transition-state theory on HSE06-D3(BJ)//r2SCAN+rVV10 gives the etch step (*O)2SiF2 + H2O(g) → (*O)SiF2(OH) + *OH (H2O breaking the Si-O back bond; once the site has reacted with 1 HF) on amorphous SiO₂ terminated with free OH groups at 1.4 per nm² (reacting Si: initial d(Si-F) = 1.58, 1.58 Å, d(Si-O) = 1.59, 1.60 Å, 1.60 Å bond broken, 1.45 nm² supercell) (remark: r2SCAN+rVV10 missed its lab check on barriers; one patch of a glass that a learned potential made; one site of one small amorphous model; the surface is metastable, as it has a lower form) a log10 of the rate of crossing the barrier in s⁻¹ (from the gas at 1 Torr, per free site, 25 °C) of -9.4, a log10 of the rate of crossing the barrier in s⁻¹ (from the gas at 1 Torr, per free site, 250 °C) of -4.6, a log10 of the rate of crossing the barrier in s⁻¹ (from the gas at 1 Torr, per free site, 600 °C) of -1.8, a log10 of the rate constant of crossing the barrier in s⁻¹ (from the adsorbed state, 25 °C) of -4.7, a log10 of the rate constant of crossing the barrier in s⁻¹ (from the adsorbed state, 250 °C) of 2.2 and a log10 of the rate constant of crossing the barrier in s⁻¹ (from the adsorbed state, 600 °C) of 5.9.